cubic Zn2PtCo (Fm-3m), (110)-oriented surface, t_film = 4.2 Å by PBEsol => net magnetic moment μ 0.30 Bohr magnetons per atom